HISS run on zinc blende MgSe (space group F-43m, No. 216) finished: computed band gap by HISS = 4.15 eV, computed excess of the least direct gap over the band gap by HISS = 0.00 eV [measured: band gap = 4.05 eV (zinc blende, 300 K)]
r²SCAN run on beta-Nb2C, dilute Pb impurity finished: heat of solution of Pb = 4.34 eV, heat of solution of Pb at saturation = 4.34 eV, change of volume by one atom of Pb = 5.7 Å³
r²SCAN run on Ru2B (space group P-3m1, No. 164) finished: volume = 11.5 Å³ per atom
r²SCAN run on Sc2CoIn (space group Fm-3m, No. 225) finished: bulk modulus = 85 GPa
r2SCAN+U run on Sc2VO5 (space group P1, No. 1) finished: density = 4.16 g/cm³, energy above competing phases = -3 meV/atom
r²SCAN run on La18Mn8AuSb36 (space group C2) (remark: the magnetic order is undecided) finished: net magnetic moment = 0.57 μB per atom
evGW0 run on Ag2HgGeSe4 (space group I-4, No. 82) finished: computed band gap = 0.73 eV
r2SCAN+rVV10 run on Sc2InTe (space group P63/mmc) finished: shear modulus = 32 GPa, Young's modulus = 82 GPa